{"formula": "InS", "sg": "C2/m, monoclinic", "xc": "PBE+D3(BJ)", "relative energy vs. the P-6m2 polymorph [meV atom⁻¹]": -14.30}
{"formula": "B2 TiCo", "sg": "Pm-3m", "xc": "LAK", "remark": "doubtful: it includes the strain energy of another functional's geometry", "relative energy vs. the P-6m2 polymorph [meV atom⁻¹]": -671.5}
{"formula": "ordered Zr0.5Ti0.5Ge", "sg": "P-6m2, hexagonal", "case": "P3m1 before relaxation", "xc": "PET-OMAD-S (machine-learned potential)", "relative energy vs. the P-6m2 polymorph [meV atom⁻¹]": 0.00}
{"formula": "beta-InSe", "xc": "r2SCAN meta-GGA", "remark": "doubtful: it includes the strain energy of another functional's geometry", "relative energy vs. the P-6m2 polymorph [meV atom⁻¹]": -1.28}